Simulation summary

## Y interstitial in a-SiBCN with 8% H, net charge +3, mean of per-cell minimum-energy sites
r2SCAN meta-GGA results
remark: the glass is a bond-switching model; the guest binds to a flaw of the glass in some cells
Bader effective charge of Y, positive for electron loss: 2.15 e
total spin magnetic moment: 0.0 Bohr magnetons

## In-Ga-Zn oxide (amorphous, 2:1:3 metal atomic ratio), O atom (of a hydroxyl; neighbours Zn at 2.05 Å (which has 4 O), In at 2.16 Å (5 O), In at 2.51 Å (6 O); H at 0.988 Å; 0.99 Å from the defect) at two interstitial H from a split H2 (charge 0; as one H on metal and a hydroxyl; the metals nearest to either H are Zn at 1.7 Å, Zn at 1.8 Å, Zn at 2.2 Å, In at 2.6 Å and In at 2.8 Å)
r2SCAN meta-GGA results
remark: such values missed their lab check; a learned potential made the glass
C_Q (e²qQ/h) of ¹⁷O: -4.55 MHz
quadrupolar asymmetry: 0.44

## amorphous In-Zn oxide (In:Zn = 1:2), O atom (of a hydroxyl; neighbours Zn at 2.05 Å (which has 4 O), Zn at 2.23 Å (4 O), In at 2.29 Å (6 O), Zn at 2.44 Å (5 O); H at 0.972 Å; 0.97 Å from the defect) at interstitial H (charge +1; as a hydroxyl; nearest metals Zn at 2.4 Å, Zn at 2.6 Å, Zn at 2.6 Å, In at 2.7 Å and Zn at 2.8 Å), 1 eV broadening, energy scale calibrated to ZnO's measured peak
r2SCAN with a full core hole results
remark: such values missed their lab check; a learned potential made the glass
O K-edge absorption onset at a cross section of 0.25 Mb: 533.52 eV
intensity-weighted mean energy of the O K-edge absorption (528–548 eV): 539.12 eV
oxygen K-edge absorption peak energy (1st of 2 peaks): 537.1 eV
O K-edge XAS peak position (peak 2 of 2): 543.6 eV

## Mn-decorated Σ7(321)/[-111] STGB in bcc-Mo, solute concentration per unit boundary area: 1.08 nm⁻²
r2SCAN meta-GGA results
remark: this method missed its lab check
energy change on moving the solute from its most stable bulk Mo site to the most stable segregation site (negative if bound): -0.54 eV

## TiSi [Pnma], Li migration by the interstitial mechanism, axes b < c < a
r2SCAN meta-GGA results
q$_{Bader}$(Li) at the transition state: 0.77 e
magnetic moment of Li at the transition state: 0 Bohr magnetons
relaxation volume at the saddle point: 12.9 Å3
shortest Li-Ti interatomic distance at the saddle point: 2.03 Å
shortest Li-Si interatomic distance at the saddle point: 2.16 Å

## hexagonal germanium dioxide, Y incorporated on the Ge sublattice, charge +2, spin 3/2, about C1 symmetry, nucleus: Y with 7 O at 1.98 to 2.81 Å, part of the defect, 3.3 Å from the atom with the most spin
HSE06 hybrid DFT results
remark: a lower, rearranged state exists; a state with opposed spins is lower; the ground state is unsure; the isotropic part lacks core polarization
⁸⁹Y principal hyperfine coupling constant (smallest in magnitude): 3.32 MHz
⁸⁹Y hyperfine A-tensor eigenvalue of second-largest magnitude: 3.83 MHz
largest-magnitude principal value of the ⁸⁹Y hyperfine tensor: 4.06 MHz

## CF$_{2}$ adsorbate on a clean InAs(110) substrate, adsorbed without dissociation, 0.64/nm²
r2SCAN+rVV10 results
remark: a bond of the surface opens
E$_{def}$(surface): 1.17 eV
ΔE$_{def}$ of the adsorbate: 0.26 eV
adsorbate-surface interaction energy E$_{int}$ at the adsorbed geometry: -2.56 eV
change in nonlocal dispersion energy on adsorption: -0.16 eV
change in vibrational zero-point energy (ZPE) due to adsorption: 0.07 eV
largest harmonic wavenumber of the adsorbed species: 1023 cm-1

## Si$_{3}$N$_{4}$/Al$_{0.25}$Ga$_{0.75}$N stack with interfaces on the polar Al$_{0.25}$Ga$_{0.75}$N faces, Si atom (bonded to 1 H at 1.42 Å and 3 N at 1.75 to 1.78 Å; bonded to the added H; 5.7 Å into the amorphous Si3N4 from the interface at the metal face (0001) of Al0.25Ga0.75N) at interstitial H (charge -1; 5.4 Å into the amorphous Si3N4 from the interface at the N face (000-1) of Al0.25Ga0.75N) in a stack
r2SCAN ΔSCF on HSE06 geometries results
remark: atoms' shifts narrowly missed their lab check; one small model of the interface; includes a wider rearrangement of the stack; the frozen core made Si's shifts 12% too large in test molecules
defect-induced shift in the Si 2p binding energy of the same atom: -1.35 eV

## gaseous AlCl2(hfac), name: dichloro(hexafluoroacetylacetonato)aluminium
G0W0@ωB97X-D3(BJ)//ωB97X-D3(BJ) results
remark: not checked against measurements
binding energy of occupied level 2 counted down from the HOMO, degenerate levels counted once: 11.8 eV
binding energy of occupied level 3 counted down from the HOMO, degenerate levels counted once: 12.0 eV
binding energy of occupied level 4 counted down from the HOMO, degenerate levels counted once: 12.3 eV
binding energy of occupied level 5 counted down from the HOMO, degenerate levels counted once: 12.7 eV
binding energy of occupied level 6 counted down from the HOMO, degenerate levels counted once: 13.4 eV
binding energy of occupied level 7 counted down from the HOMO, degenerate levels counted once: 13.9 eV

## N-adatom-decorated InN(0001)-(2×2) covered with H apart from the reacting site, reaction Cl* + H* → HCl(g) (recombinative desorption) at an adatom and the nearest rest atom (N-H and In-Cl), A = 1.30 nm² per surface cell
rev-vdW-DF2//r2SCAN+rVV10 results
remark: not checked against measurements; a structure isn't fully relaxed
energy of reaction to the separated products: 3.86 eV

## amorphous Ga$_{2}$O$_{3}$, O atom (bonded to 2 Ga; 3.18 Å from the defect) at an O vacancy (charge +2; the missing O was bonded to 3 Ga; nearest metals Ga at 1.6 Å, Ga at 2.5 Å, Ga at 2.7 Å, Ga at 3.2 Å and Ga at 3.3 Å)
LAK on r2SCAN geometries results
remark: such values missed their lab check; a learned potential made the glass
C_Q (e²qQ/h) of ¹⁷O: -5.76 MHz

## self-trapped holes (a peroxide at charge +2) in amorphous In-Ga-Zn oxide (In:Ga:Zn = 5:1:3)
DD-PBE0 results
remark: a learned potential made the glass; not checked against measurements, and a related check on crystals missed
standard deviation σ of the height of the (+2/0) defect transition level above the valence band edge, over sites at the VB top: 0.14 eV